formula  system  theory  energy of mixing from HfPt3S3Se5 and HfPt3S3Te5 as such sheets [meV/atom]
Pt3HfS3Te2Se3  nanosheet  PBEsol  5.494